Computed values

| crystal | symmetry | system | theory | result |
|---|---|---|---|---|
| Na2FeOS | P4/mmm | - | r²SCAN | ΔH$_f$ -1.14 eV per atom |
| monoclinic ordered MoSb$_{0.25}$As$_{0.75}$ | Pm | - | r²SCAN | bulk modulus 167 GPa |
| monoclinic BiPtTe$_5$Br$_3$ | Cc | - | HSE06 | theoretical E$_g$ (direct) 1.41 eV |
| orthorhombic Fe$_3$Zn | Cmmm | - | r²SCAN | theoretical E$_g$ 0.00 eV |
| cubic MgMnAu$_2$ | Fm$\bar{3}$m | - | r²SCAN | mass per unit volume 11.60 g/cm³; atomization energy per atom 3.40 eV per atom; D(E$_F$) 0.354 per eV per atom |
| orthorhombic Cs$_2$P$_3$ | Fmmm | - | HSEsol | total magnetic moment per atom 0.00 μB per atom |
| tetragonal BaMg$_2$As$_2$ | I4/mmm | temperature: 300 | Boltzmann equation in PET-MAD, on a structure that the potential relaxed and DFT didn't | coherence (tunnelling) conductivity normalised to total κ$_L$ at room temperature (BTE, MLIP force constants) 3 %; 4ph share of the total scattering rate of heat-carrying phonons at room temperature (phonon BTE with an ML potential) 13 %; Λ at κ$_{cum}$/κ$_L$ = 0.5 (MLP-based phonon BTE, 300 K) 5.3 nm |
| Rb6SnI10 | P-31c | - | r²SCAN+rVV10 | ΔH$_f$ -1.32 eV per atom |
| defect chalcopyrite HgAl$_2$Se$_4$ | - | - | r²SCAN+rVV10 | ΔH$_f$ -0.81 eV per atom |
| rhombohedral LiBe(CO$_3$)F | R3 | - | DD-r²SCANH | DD-r2SCANH minimum direct gap minus fundamental gap 0.29 eV |
| cubic BaCo$_4$InO$_7$ | F$\bar{4}$3m | - | r²SCAN+U | ΔH$_f$ -1.63 eV per atom |
| Ni3SiSe | P21/m | - | r²SCAN+rVV10 | ΔH$_f$ -0.41 eV per atom |